First-principles data

Crystal & Space group & System & Functional & Result \\
\hline
Bi4S3 & R-3m & - & SOGGA11 & DOS within ~0.4 eV of E$_{F}$ 0.162 states/eV per atom \\
Nb$_{3}$SeTe$_{8}$ & C2/m, monoclinic & strained +3.38% in shear between [100] and [010] & rVV10 & DOS within ~0.4 eV of E$_{F}$ 0.724 states/eV per atom; E$_{strain}$ 1.016 meV per atom; shear stress 0.338 GPa \\